Calculated properties

We ran r2SCAN on In₂LiAsS₂ [No. 119] and found that its median of the energy distribution of optical transitions is 5.170 eV.

We ran PBEsol on ZnSrPF [No. 129] and found that its median of the energy distribution of optical transitions is 4.502 eV.